LDA (VWN) run on MgAl2SiO6 (P-3m1, No. 164), +3% biaxial (0001) strain at constant perpendicular cell length finished: calculated Eg = 0.72 eV